First-principles data

DFT (LDA) run on a bilayer of MoSSe (Se-Mo-S from the bottom) on MoSSe (S-Mo-Se from the bottom) midway between AbA BcB and AbA CaC stacking, sites lettered from the bottom, anions in capitals, doped by two symmetric gates, carriers at 300 K, atoms held fixed (remark: not checked against measurements) finished: relative electronic free energy at a hole concentration of 3×10¹³ cm⁻² (AbA BcB stacking as reference) = 18.52 meV per unit cell, relative electronic free energy at a hole concentration of 1×10¹³ cm⁻² (AbA BcB stacking as reference) = 17.93 meV per unit cell, relative electronic free energy at a hole concentration of 0.3×10¹³ cm⁻² (AbA BcB stacking as reference) = 17.64 meV per unit cell, electronic free energy relative to AbA BcB stacking with no carriers = 17.50 meV per unit cell, electronic free-energy difference ΔF from the AbA BcB configuration at 0.3×10¹³ electrons/cm² = 17.51 meV per unit cell, electronic free-energy difference ΔF from the AbA BcB configuration at 1×10¹³ electrons/cm² = 17.49 meV per unit cell
DFT (LDA) run on parallel bilayer of WS2 on MoS2 midway between AbA BcB and AbA CaC stacking, stacking read from the bottom up, capitals denote anions, lattice-matched by strain, electrostatically doped in a symmetric double-gate geometry, carrier temperature 300 K, ions clamped (remark: not checked against measurements) finished: relative electronic free energy at a hole concentration of 3×10¹³ cm⁻² (AbA BcB stacking as reference) = 19.68 meV per unit cell, relative electronic free energy at a hole concentration of 1×10¹³ cm⁻² (AbA BcB stacking as reference) = 18.49 meV per unit cell, relative electronic free energy at a hole concentration of 0.3×10¹³ cm⁻² (AbA BcB stacking as reference) = 17.99 meV per unit cell, electronic free energy relative to AbA BcB stacking with no carriers = 17.76 meV per unit cell, electronic free-energy difference ΔF from the AbA BcB configuration at 0.3×10¹³ electrons/cm² = 17.83 meV per unit cell, electronic free-energy difference ΔF from the AbA BcB configuration at 1×10¹³ electrons/cm² = 17.96 meV per unit cell